Simulation summary

According to GGA-PBE, TaMoN2I2 (space group P-6m2) has a near-Fermi-level density of states (DOS, window half-width ≈ 0.2 eV) of 0.695 states/eV per atom.